a zero-bias (short-circuit) wurtzite Al0.67Sc0.33N(0001) capacitor with two SrO-terminated SrMoO3(001) contacts (8 cation planes thick, ordered alloy with zigzag chains of the rarer cation, cubic perovskite SrMoO3 strained to fit the film, abrupt single-domain model, at the interface that the polarization points away from) was studied in r2SCAN+rVV10 (remark: not checked against measurements; an electrode reconstructed), where its areal number density of film Al to electrode Sr contacts equals 9.6 per nm², its d_min(Al_film–Sr_electrode) equals 2.97 Å, its avg. contact length, film Al to electrode Sr equals 3.29 Å, its areal number density of film Sc to electrode Sr contacts equals 9.6 per nm², its d_min(Sc_film–Sr_electrode) equals 3.19 Å and its avg. contact length, film Sc to electrode Sr equals 3.61 Å.

An In atom (bonded to 6 O; to 5 O without the defect; 2.57 Å from the defect) at an O vacancy holding two H (charge +2; as one H on metal and a hydroxyl; the missing O was bonded to 2 Ga and 1 Zn; nearest metals Ga at 1.9 Å, Ga at 1.9 Å, Zn at 2.6 Å, In at 3.6 Å and Ga at 3.8 Å) in InGaZnO4 in a low-density amorphous state at 5.24 g/cm³ was studied in DFT (r2SCAN) (remark: such values missed their lab check, which had only other elements; a learned potential made the glass; the sign means little, as η is near 1), where its indium-115 quadrupolar coupling C_Q equals 299 MHz and its EFG tensor asymmetry equals 0.98.

Within PBE0-D3(BJ)//ωB97X-D3(BJ), TeBr(NH2) → Te(NH2) + Br (gas phase) (remark: not checked against measurements) is found to have an energy required to break the bond at T = 0 K of 2.33 eV.

Within rev-vdW-DF2, the reaction of adsorbed MoF6 with adsorbed H to produce adsorbed MoF5 and HF on the Mo/N-terminated (001) surface of β-Mo2N (remark: this method puts whole depositions too far uphill) is found to have a reaction energy with each species adsorbed separately of -0.84 eV.

Within RPBE, Al solute at the CSL-matched Cu(111)‖Ti(0001) interface (0.66 nm² of interface per solute atom, supercell with 4:3 surface cells, rotation angle 30°, in-plane strains in Ti of -0.6% and -0.6%) (remark: the same calculation in r2SCAN missed its lab check; an idealized interface, with no sites tried inside the Ti; the conductor would break within itself first) is found to have a Rice-Wang change in work of separation per solute atom, solute on the Cu fracture surface (negative if embrittling) of -0.01 eV.

gaseous CoOCl (name: chlorooxocobalt) was studied in ωB97M-V//ωB97X-D3(BJ) (remark: not checked against measurements; the double hybrid and the other functionals disagree; a ground state's spin is unsure), where its adiabatic ionization potential equals 11.15 eV.

Within r2SCAN+rVV10, the reaction N-H* + Hf(OiPr)4 → N-Hf(OiPr)3* + iPrOH (Hf(OiPr)4 = tetraisopropoxohafnium) at a full inhibitor layer of acetic acid (bound by AcOH + NH2* → C2H3O2* + NH3; 4.3 per nm²), less one molecule per cell, on amorphous Si3N4 with 4.3×10¹⁴ cm⁻² NH2 and 4.3×10¹⁴ cm⁻² NH (A = 1.16 nm² per cell) (remark: one patch of a glass that a learned potential made; the slab has a lower form) is found to have a reacting H–O bond distance at the saddle point of 1.14 Å, a reacting Hf–N bond distance at the saddle point of 2.58 Å, a reacting N–H bond distance at the saddle point of 1.42 Å and a reacting Hf–O bond distance at the saddle point of 2.15 Å.

Within LAK with a full core hole on r2SCAN geometries, an O atom (of a hydroxyl; neighbours Ga at 2.00 Å (which has 6 O), In at 2.18 Å (6 O), In at 2.51 Å (6 O); H at 0.993 Å; 0.99 Å from the defect) at interstitial H (charge +1; as a hydroxyl; nearest metals Ga at 2.4 Å, In at 2.6 Å, In at 2.6 Å, In at 2.9 Å and Ga at 3.2 Å) in amorphous In-Ga-Zn-O (In:Ga:Zn = 4:1:1) (1 eV line broadening, absolute energy scale set by the measured peak of ZnO) (remark: such values missed their lab check; a learned potential made the glass) is found to have a leading-edge position of the O K-edge XAS at σ_abs = 0.25 Mb of 533.65 eV, an O K-edge XAS centroid (528–548 eV) of 539.59 eV, an oxygen K-edge absorption peak energy (1st of 3 peaks) of 536.1 eV, an energy of the 2nd of 3 peaks in the O K-edge XANES of 538.7 eV and a photon energy at the 3rd of 3 O K-edge absorption maxima of 545.7 eV.

Within HSE06 ΔSCF, an Al atom (bonded to 5 O at 1.79 to 1.94 Å; 2.3 Å from the defect's centre; 5.5 Å into the amorphous Al2O3 from the interface) at an O vacancy (charge 0; 4.2 Å into the amorphous Al2O3 from the interface) in a stack of a-Al2O3-coated a-In3GaZn2O8 (remark: atoms' shifts narrowly missed their lab check; one small model of the interface; the frozen core made Al's shifts 12% off in test molecules) is found to have an Al 2p binding energy shift relative to the average inside the defect-free amorphous Al2O3 of -0.04 eV.

an isolated neutral Sn–Te atom pair (lowest state found, a positive value means Te is the positive end of the dipole) was studied in scalar-relativistic r2SCAN, where its dipole moment μ at an interatomic distance of 0.35 Å equals 0.00 D, its dipole moment μ at an interatomic distance of 0.4 Å equals 0.09 D, its dipole moment μ at an interatomic distance of 0.45 Å equals 0.63 D, its dipole moment μ at an interatomic distance of 0.5 Å equals 1.05 D, its dipole moment μ at an interatomic distance of 0.6 Å equals -0.13 D and its dipole moment μ at an interatomic distance of 0.7 Å equals 0.61 D.

Cu-for-B substitution in a suspended h-BN monolayer was studied in rev-vdW-DF2 (remark: depends on the cell's size; not checked against measurements), where its formation energy when neutral (from fcc Cu and α-B) equals 7.48 eV.

Within HISS, one added water molecule (whole or as two hydroxyls) in amorphous In-Ga-Zn oxide (In:Ga:Zn = 2:1:3) (at a site beside a void where it rests at charge 0 as two hydroxyls, with O bonded to Zn at 1.97 Å, Zn at 2.08 Å, In at 2.26 Å, and O bonded to Ga at 1.84 Å, Zn at 2.04 Å) (remark: a learned potential made the glass; not checked against measurements, and a related check on crystals missed; one site in one model) is found to have a ΔE(molecule → 2 OH) of -0.27 eV.

cyclo[CH(SiI3)CHCHCHCH]* -> (Cp)* + SiI3* on Si-terminated TaSi2(10-12) was studied in harmonic transition-state theory on rev-vdW-DF2 (remark: this method missed its lab check on barriers), where its log10 k_f(200 °C) in s⁻¹ equals 5.5, its log10 k_f(300 °C) in s⁻¹ equals 7.0, its log10 k_f(400 °C) in s⁻¹ equals 8.2, its log10 of the site-normalized backward rate constant in s⁻¹ at unit coverages, 300 °C equals -0.8 and its log₁₀ of the surface reaction probability per collision from the gas phase at 300 °C equals -0.6.

A Cu atom occupying a Sn lattice site in rutile stannic oxide (ground-state structure at each charge state q) was studied in hybrid DFT (HSE06) (remark: the supercell may bias an open shell's anisotropy; not checked against measurements), where its biaxial strain coefficient of the formation energy ((001) plane, tensile strain positive) in charge state +1, Fermi energy at the valence-band maximum equals 3 meV/% and its dE_f/dε (uniaxial stress ∥ [100], tensile ε > 0, q = +1, E_F = E_VBM) equals 1 meV/%.

Within transition-state theory on rev-vdW-DF2//r2SCAN+rVV10, the reaction [C5H7O2]* + MoOF4 → F* + [C5H7O2]MoOF3* at a full inhibitor layer of acetylacetone (enol) (bound by Hacac → C5H7O2* + ½ H2; 2.7 per nm²) on clean W(110) surface (1.48 nm² slab cell, gas phase at 10 Pa) (remark: not checked against measurements; an unconfirmed saddle; the adsorbed precursor is ionized, so this holds only at about one per cell; with estimated vibrations) is found to have a log10 of the rate constant from the adsorbed state in s⁻¹ at 400 °C of 3.3.

Within r2SCAN+rVV10 on rescaled rev-vdW-DF2 geometries, subsurface C_i beneath Al/Ni-terminated NiAl(110) (1.4 C nm⁻², minimum-energy subsurface site no deeper than 2.15 Å) (remark: the same calculation in rev-vdW-DF2 missed its lab check on pure metals) is found to have an absorption energy E_abs (C from gaseous CH4 minus 2 H2, negative values exothermic) of 3.22 eV and an E − E(C on surface) of 1.03 eV.

Within r2SCAN+rVV10, an O-site vacancy at the (100)-plane 180° domain wall in Pca2₁ orthorhombic Hf0.5Zr0.5O2 (tetragonal pattern: kept, polar layers: in register, cation order: alternating planes along c, defect charge: +2, position in nonpolar parent cell: (0.25, 0.25, 0.25), O site coordination: 4, wall area per defect: 51 Å²) (remark: not checked against measurements; the periodic cell distorts the wall's potential step; uncorrected for its images' field, which can attract the wall) is found to have an absolute value of the defect energy difference between the two domains of 0.039 eV.

Within rev-vdW-DF2, the band of the O-H stretch of weakly hydrogen-bonded OH bonded to two Hf (one mode per cell) at the reacting site after the step OH* + aniline → NHPh* + H2O on hydroxylated monoclinic HfO2(-111) with terminal and bridging OH densities of 2.3 and 2.3 nm⁻² respectively (in-plane cell area of 1.3 nm²) (remark: not checked against measurements; the product may have lower forms) is found to have an out-of-plane IR intensity per cell of 30 km/mol.

One H2O molecule in amorphous Al2SiO5 (at one cell's bottleneck, in a ring of 6 Al, 3 Si and 9 O atoms, centred 1.45 Å from the nearest atom of the undisturbed glass, closest contact H to O 1.65 Å) was studied in r2SCAN+rVV10 (remark: not checked against measurements; a learned potential made the glass; bonds of the glass change; for the intact gas, which may also react with the glass; one of the path's saddles is unconfirmed, so the barrier may be too low; a lower path may be missing), where its E_TS − E_gas for permeation (TS: highest point of the easiest path through the glass, gas: free-gas reference state) equals 0.81 eV, its percolation barrier for diffusion through the glass, measured from the deepest site equals 2.07 eV and its ΔE_ZPE for the barrier to permeation equals 0.12 eV.

Within CCSD(T)//ωB97X-D3(BJ), the CF2⁺ + CHF2 + 2e⁻ fragmentation channel of gas-phase CHF2CF2 under electron impact (parent molecule: 1,1,2,2-tetrafluoroethyl radical) (remark: not checked against measurements) is found to have a reaction threshold energy from thermochemistry at 0 K of 13.68 eV.

The etch step (*Ge)2(*SiH)GeH + O(g) → (*Ge)2(*SiH)Ge• + OH(g) (O• taking H) on (2×1)-reconstructed Si0.5Ge0.5(100) surface with each dimer atom terminated by one hydrogen atom (simulation cell of 1.22 nm²) was studied in HSE06-D3(BJ)//r2SCAN+rVV10 (remark: this method missed its lab check on barriers; a spin crossing wasn't calculated; a structure isn't fully relaxed; no saddle was found; one random arrangement of the alloy; other bonds change too; semilocal DFT tends to lower or remove radicals' barriers), where its overall activation barrier including desorption (largest uphill energy difference from any state to a later one) equals 2.23 eV.

A surface Ru atom (bonded to 9 Ru, and to I of the adsorbate; 1.2 Å below the adsorbate-free surface's top heavy atom; one of 3 alike) beside reacted SiH2I2 (split into HISi (on O and Ru), H (on Ru) and I (on Ru)) on Ru(0001) with a quarter monolayer of atomic oxygen adsorbed at hcp hollows in a (2×2) arrangement (θ = 0.99 nm⁻²) was studied in PBEsol ΔSCF on r2SCAN+rVV10 geometries (remark: its lab check passed, but had no case like this; other products may be lower), where its Ru 3d5/2 binding energy (referenced to the Fermi level, calibrated to one measured line) equals 279.71 eV and its XPS chemical shift of Ru 3d5/2 from the substrate component equals -0.28 eV.

the gas-phase reaction BMe2(NEt2) → BHMe2 + EtN=CHMe was studied in transition-state theory on PBE0-D3(BJ) (remark: not checked against measurements), where its log10 of the first-order rate coefficient at the high-pressure limit, in s⁻¹, at 200 °C equals -12.5, its log10 of the first-order rate coefficient at the high-pressure limit, in s⁻¹, at 300 °C equals -7.9 and its log10 of the first-order rate coefficient at the high-pressure limit, in s⁻¹, at 400 °C equals -4.7.

Within scalar-relativistic LDA, an isolated neutral B–Tc atom pair (lowest-energy state found, with respect to the isolated atoms) (remark: not checked against measurements) is found to have a V(r = 0.4 Å) of 864.1 eV, a V(r = 0.45 Å) of 621.7 eV, a V(r = 0.5 Å) of 458.3 eV, a V(r = 0.6 Å) of 262.1 eV, a V(r = 0.7 Å) of 152.9 eV and a V(r = 0.8 Å) of 88.42 eV.